r²SCAN+rVV10 gives the reaction O-Ta(NtBu)(NEt2)2* + H2O → O-Ta(NtBu)(NEt2)(OH)* + HNEt2 (co-reactant's ligand exchange; following O-H* + Ta(NtBu)(NEt2)3 → O-Ta(NtBu)(NEt2)2* + HNEt2; the grafted Ta is bonded to one O and two OH of the surface) on (0001) surface of α-Al<sub>2</sub>O<sub>3</sub>, hydroxylated with 15.3 bridging OH per nm² (simulation box cross-sectional area: 1.37 nm2) a pre-reaction HOMO level of the slab relative to E<sub>vac</sub> of -4.63 eV, a vacuum-aligned lowest empty level of the slab before the surface reaction of -0.91 eV and an outward dipole moment of the cell at the transition state relative to the unreacted surface of 0.43 e Å.

r2SCAN meta-GGA predicts that a complex of a germanium substitutional on yttrium and a nitrogen substitutional on oxygen in cubic Y<sub>2</sub>O<sub>3</sub> (charge +1, C1 symmetry, local vibrational mode: the 4th highest of 4, mostly of atoms other than the defect's N) (remark: its lab check passed, but had no case like this; may lie within the host's longitudinal optical band) has a harmonic frequency of 630 cm-1.

r2SCAN meta-GGA predicts that a complex of an arsenic substitutional on nitrogen and a lithium substitutional on gallium in gallium nitride (GaN) (charge -2, atom: Li with 4 N at 2.00 to 2.59 Å, 1 As at 2.26 Å and 3 Ga at 2.73 Å, part of the defect) has a ground-state Bader charge of Li of 0.82 e.

DFT (PBEsol) predicts that the band of the O-C stretch of CH2 bonded to two Mo and O (one mode per cell) at the reacting site after the step OMe* → H2C=O* + H* (earlier: OMe is adsorbed alone) on bare Mo(110) (1.1 nm² cell) (remark: not checked against measurements; the product may have lower forms) has an IR band intensity per simulation cell (electric field along the surface normal) of 0.4 km/mol.

RPBE-D3//r²SCAN+rVV10 gives SF6 adsorbed on fluorinated anatase TiO2(101), with 5.2 terminal F and 5.2 bridging F per nm² (coverage 0.86 per nm², intact) (remark: not checked against measurements) an electronic adsorption energy ΔE<sub>ads</sub>, exothermic negative of -0.17 eV.

r2SCAN meta-GGA predicts that diffusion of the pair of substitutional Ti and a vacancy on Si sites along the Σ11 (113)[1-10] symmetric tilt grain boundary in fluorite CoSi2 (remark: not checked against measurements; a lower path may exist) has a migration barrier E<sub>m</sub>, [1-10] direction of 3.09 eV, a migration barrier E<sub>m</sub>, [33-2] direction of 3.48 eV, an excess migration barrier over bulk for the easiest direction of 0.96 eV and a migration barrier in the easiest direction minus the bulk's, plus the segregation energy of -2.00 eV.

HSE06 hybrid DFT predicts that an As vacancy near the interface of pseudomorphic In0.5Ga0.5As on InP(001) (3.7 Å into the In0.5Ga0.5As from interface 1, at a site bonded to 2 Ga + 2 In) (remark: one site in one model) has a total spin magnetic moment (q = +2) of 1 μB, a R<sub>min</sub>(In-In) across the vacancy (charge +2) of 3.92 angstrom and a largest atomic Hirshfeld spin population, on In, charge state +2 of 0.26 μB.

PBEsol (partly with r²SCAN force constants) + T-matrix and Boltzmann transport predicts that Ru on Ga's site in zinc-blende GaP (space group F-43m) (charge +1, no free-carrier scattering, 1e20 defects/cm³) (remark: the same calculation in r2SCAN missed its lab check on dopants that give free carriers; the defect's scattering is probably a little low; from a small supercell, whose images affect the defect strongly) has a drop in κ<sub>lat</sub> at T = 300 K of 29 % and an additional thermal resistivity at 300 K of 4.2 m K/kW.

ωB97X-D3(BJ) (ωB97X-V for some structures) gives the reactant complex of the gas-phase ligand exchange MoO2(acac)2 + AlCl3 → MoO2(acac)Cl + Al(acac)Cl2 (singlet; acac: acetylacetonate) a ΔS(298 K, 1 bar) relative to separated reactants of -185.8 J/(mol K).

r2SCAN meta-GGA gives an In atom (bonded to 5 O; 3.34 Å from the defect) at interstitial H (charge +1; as a hydroxyl; nearest metals Ga at 2.7 Å, Ga at 2.7 Å, In at 2.8 Å, In at 2.8 Å and In at 3.0 Å) in amorphous In-Ga-Zn-O (In:Ga:Zn = 4:1:1) (remark: such values missed their lab check, which had only other elements; a learned potential made the glass) a ¹¹⁵In quadrupolar coupling constant C_Q of 277 MHz and an EFG tensor asymmetry of 0.55.

RPBE predicts that an In adatom on Pd(111) (remark: the same calculation in r2SCAN+rVV10 missed its lab check on metal adatoms; the slab's magnetism may be an artefact) has a ΔE<sub>ads</sub> from the free atom (negative = exothermic) of -3.165 eV.

r²SCAN ΔSCF gives a metal with a share of the trapped electrons at interstitial H (charge -1; with two electrons trapped on metals) in amorphous In-Ga-Zn-O (In:Ga:Zn = 1:1:2) (remark: not checked against measurements; a learned potential made the glass; some sites may ionize in a larger cell; some sites aren't minima in HSE06; most sites include a lasting rearrangement of the glass; most sites are probably less stable than at charge +1) an intersite spread in the chemical shift of the Ga 2p photoelectron binding energy (1σ, restricted to the 8 sites where that atom is Ga) of 0.10 eV.

r2SCAN meta-GGA predicts that Zn interstitial at the Al-core 30° Shockley partial dislocation in aluminum antimonide (AlSb) (space group #216) (Burgers vector 1/6⟨112⟩, line along ⟨110⟩, glide plane (111), core structure: glide set, with its core atoms paired along the line, one defect per 17.5 Å of line) (remark: not checked against measurements) has a +2/0 charge-state transition energy at the dislocation core, referenced to the bulk valence band edge of 0.67 eV, a bulk defect level (+2/+1) above E<sub>v</sub> of 0.16 eV and a bulk defect level (+1/0) above E<sub>v</sub> of 0.37 eV.

CCSD(T)//ωB97X-D3(BJ) predicts that the gas-phase dissociative electron attachment e⁻ + SiCl(OMe)3 → Si(OMe)3 + Cl⁻ (remark: not checked against measurements) has a minimum energy thermochemically required for the reaction at 0 K of 1.66 eV.

RPBE predicts that a Si dangling bond (backed by three Si, a centre of the Pb family) near the interface of SiO<sub>2</sub>/Si<sub>0.75</sub>Ge<sub>0.25</sub>(110) strained to Si (0.9 Å into the Si0.75Ge0.25 from interface 1, total charge 0, reaction: Si-H + HF → Si-F + H2) (remark: one path at one site in one model; not checked against measurements) has an IS energy vs. isolated neutral passivated site + HF(g) of 0.18 eV, a transition state (TS) energy with the non-interacting neutral passivated defect and HF gas molecule as the reference of 1.75 eV, a FS energy vs. lone neutral passivated center and HF(g) of -0.29 eV and an energy of the separated products relative to the separated reactants of -0.76 eV.

ωB97M-V//ωB97X-D3(BJ) gives the gas-phase dissociation GaCl2(iPr-amd)⁺ → GaCl2⁺ + iPr-amd (iPr-amd: N,N'-diisopropylacetamidinato) (remark: not checked against measurements) a dissociation energy at 0 K of 4.40 eV.

LAK on r²SCAN geometries gives the P-4m2 phase of GaAlAs<sub>2</sub> with tellurium substituted for 1.56% of its arsenic atoms (3.4×10²⁰ dopants per cm³) (long-range-ordered alloy, regularly spaced neutral dopants, constrained to the pristine r2SCAN cell, no SO coupling) (remark: the same calculation in HSE06 missed its lab check; the sampled k-points may miss some valleys) an optical bandgap increase of the undoped host with as many excess electrons in a homogeneous neutralizing background of 0.182 eV, an optical effective mass m*<sub>opt</sub> of the dopant-free host with as many extra electrons and a uniform neutralizing background of 0.311 mₑ and an unscreened plasma frequency of the undoped host with the same number of electrons in a jellium background of 1.23 eV.

DFT-LDA gives polar orthorhombic (Pca21) HfO2 with Y on 12.5% of the cation sites and compensating vacancies on 3.12% of the O sites (clamped to the polar phase's (111) plane at 0% biaxial strain, in its own lowest orientation, one quasi-random Hf28Y4O62 cell) (remark: not checked against measurements) an energy relative to the polar orthorhombic Pca2_1 film of 0.0 meV per formula unit.

r2SCAN meta-GGA predicts that a complex of a carbon substitutional on silicon and a fluorine substitutional on oxygen in α-quartz SiO<sub>2</sub> (space group #154) (total spin moment of 0 μB in the +1 charge state and 1 μB in the 0 charge state, with a metastable structure in the +1 charge state) (remark: it has rearranged away from the named sites) has a mass-weighted structural difference ΔQ = (Σ m<sub>i</sub> ΔR_i²)^½ between charge states +1 and 0 of 2.18 amu^½ Å and a maximum ionic displacement between the +1 and 0 charge states of 0.28 angstrom.

DD-PBE0 on HSE06 geometries gives a complex of a carbon substitutional on oxygen and a strontium substitutional on hafnium in hafnium zirconium oxide (HfZrO<sub>4</sub>) (space group #7) (polar orthorhombic phase, Hf and Zr in alternate (001) planes, charge +1, spin 1/2, on the O site with 2 Hf and 2 Zr at a mean 2.19 Å, about C1 symmetry, nucleus: Zr with 7 O at 2.01 to 2.31 Å, 3.26 Å from the atom with the most spin) (remark: this charge is never the stable one; the isotropic part is numerically unsure by about 3 MHz; the isotropic part lacks core polarization) an a<sub>iso</sub>(⁹¹Zr) of -19.6 MHz.

PBE0-D3(BJ) on r²SCAN+rVV10 geometries gives the reaction Si-O + HCl → Si-Cl + H-O of one molecule with one Si-O bond in BPSG with an atomic ratio B:P:Si = 3:2:14 (modeled as Si<sub>28</sub>B<sub>6</sub>P<sub>4</sub>O<sub>75</sub>) (one scissile bond of 1.62 Å selected for a low-lying transition state, with 4 O around the target Si and 2 Si around the leaving O, whose other bond is at 137° to it) (remark: not checked against measurements; the glass is a bond-switching model) an energy of the pre-reaction complex relative to the gas-phase molecule and the bare glass of -0.55 eV.

r²SCAN+rVV10 + spin-orbit coupling predicts that substitutional S on one Se site with an adjacent Se vacancy on the opposite side of free-standing monolayer 2H-WSe<sub>2</sub> (remark: such values missed their lab check) has a charge-state transition level (0/-1) referenced to the VBM of 1.29 eV, a charge-state transition level (0/-1) under the CBM of 0.12 eV and an ε(0/-1) − E<sub>vac</sub> of -3.80 eV.

r2SCAN meta-GGA gives an O atom (bonded to 2 In and 1 Zn; to 3 In and 1 Zn without the defect; 2.89 Å from the defect) at an O vacancy holding two H (charge 0; as two H on metals; the missing O was bonded to 2 In and 1 Zn; nearest metals Zn at 2.0 Å, In at 2.2 Å, In at 2.5 Å, Zn at 2.7 Å and In at 3.5 Å) in amorphous In-Zn-O with In:Zn = 5:1 (remark: such values missed their lab check; a learned potential made the glass; includes a lasting rearrangement of the glass) a ¹⁷O quadrupolar coupling constant C_Q of 3.78 MHz and an EFG tensor asymmetry of 0.82.

HSE06 hybrid DFT gives a complex of an arsenic antisite on the gallium site and a tin substitutional on gallium in gallium arsenide (GaAs) (charge 0, spin 1/2, about Cs symmetry, nucleus: Ga with 4 As at 2.45 to 2.46 Å, 8.1 Å from the atom with the most spin, mean of 2 alike) an atomic spin population (Voronoi partitioning) of 0.005 electrons, a PAW-sphere s spin population of the atom of 0.003 electrons and a p-orbital spin population in the atom's PAW sphere of 0.002 electrons.

PBE0-D3(BJ) on r²SCAN+rVV10 geometries gives one Ar atom in Hf<sub>2</sub>Si<sub>2</sub>O<sub>5</sub>N<sub>2</sub> in non-crystalline form (at one cell's bottleneck, in a ring of 2 Hf, 4 Si, 2 N and 4 O atoms, centred 1.83 Å from the nearest atom of the undisturbed glass, closest contact Ar to O 2.43 Å) (remark: not checked against measurements; a learned potential made the glass) a permeation energy barrier ΔE<sub>perm</sub> (top of the easiest pathway through the glass, with the free gas as zero) of 2.98 eV and a diffusion energy barrier ΔE<sub>diff</sub> (top of the easiest pathway through the glass, with the lowest-energy site as zero) of 2.86 eV.

r²SCAN-D4/SMD//B3LYP-D4 gives HF/HCl etching of the Si–O bond of Si(OH)<sub>2</sub>–O in the cyclic cluster Si(OH)<sub>2</sub>O(SiH<sub>2</sub>O) modelling strained SiO<sub>2</sub>, in aqueous solution (extra explicit H2O: 3, etchant: 1 mol/L, preassociated, mechanism: associative) (remark: this method missed its lab check) a Gibbs free energy barrier at 25 °C (largest rise from the reactants or any preceding minimum) of 23.6 kJ/mol and a log10 of the pseudo-first-order Eyring rate constant per bond in s⁻¹ at 25 °C and 1 mol/L preassociated etchant of 8.7.

DD-r²SCAN gives a complex of a carbon substitutional on oxygen and a lanthanum substitutional on hafnium in hafnium oxide (HfO<sub>2</sub>) (space group #29) (lowest formation energy configuration for each q) (remark: not checked against measurements) a charge-state transition level (+1/0) referenced to the VBM of 3.51 eV, a d(E<sub>T</sub> − E<sub>V</sub>)/dp, +1/0 level of 5 meV/GPa and a pressure coefficient of the (+1/0) transition level relative to the conduction band, as depth below the CBM of 7 meV/GPa.

PBEsol ΔSCF on HSE06 geometries gives a Si atom (bonded to 3 O at 1.61 to 1.67 Å and 1 Si at 2.38 Å; 1.4 Å from the defect's centre; 0.9 Å into the amorphous SiO2 from the interface) at an O vacancy (charge 0; 1.9 Å into the amorphous SiO2 from the interface) in a stack of monoclinic HfO2(001) on amorphous SiO2 (remark: atoms' shifts narrowly missed their lab check; one small model of the interface; the frozen core made Si's shifts 12% too large in test molecules) a core-level shift (CLS) of Si 2p from its mean binding energy inside the pristine (defect-free) amorphous SiO<sub>2</sub> of -1.34 eV, a silicon 2p chemical shift excluding final-state screening, referred to the average photoemission line inside the amorphous SiO<sub>2</sub> film without the defect of -0.51 eV and a final-state contribution to the Si 2p core-level shift relative to the mean line inside defect-free amorphous SiO<sub>2</sub> of -0.83 eV.

r²SCAN+rVV10 predicts that the reaction N-H* + GeF4 → N-GeF3* + HF (first ligand exchange) on NH<sub>2</sub>/NH-terminated β-Si<sub>3</sub>N<sub>4</sub>(0001) (6.0 and 6.0 nm⁻², respectively) (simulation box cross-sectional area: 1.50 nm2) has a ZPVE correction to ΔE‡ referenced to the adsorbed reactants of -0.15 eV, a ΔE<sub>ZPE</sub> of the TS, referenced to infinitely separated reactants of -0.08 eV, a ΔZPE of adsorption prior to reaction of 0.08 eV and a ΔE<sub>ZPE</sub> of reaction, separated products minus separated reactants of -0.09 eV.

LAK on r²SCAN geometries gives InSb:Si (F-43m, N_Si = 9.0×10²⁰ cm⁻³, 6.25% of In sites) (periodic impurity array (q = 0), undoped r2SCAN+rVV10 latt. params., w/o SOC) (remark: not checked against measurements) an E<sub>F</sub> relative to the CB edge (undoped host, rigid bands, equal number of added electrons) of 0.999 eV and a D(E<sub>F</sub>) for rigid bands of the pure host at matched electron density of 4.1e+21 per eV per cm³.

HSE06 hybrid DFT predicts that Mg-doped polar orthorhombic (Pca2_1) HfO<sub>2</sub> with Mg on 3.12% of cation sites, compensating vacancies on 1.56% and uncompensated vacancies on 1.56% of the O sites (0 GPa, Hf<sub>31</sub>MgO<sub>62</sub> quasirandom supercell, single configuration) (remark: not checked against measurements) has a calculated band-gap energy (counting any defect levels) of 2.74 eV.

DFT (PBEsol) gives the band of the antisymmetric Al-N stretch of N bonded to three Al and Hf (mixed with the Hf-N stretch of N bonded to three Al and Hf; the highest in wavenumber of 3 such; one mode per cell) at the reacting site after the step Hf(NMe2)4 → Hf(NMe2)3* + NMe2* on bare AlN(10-10) (0.9 nm² cell) (remark: not checked against measurements; the product may have lower forms) an IR band intensity per simulation cell (electric field along the surface normal) of 41 km/mol.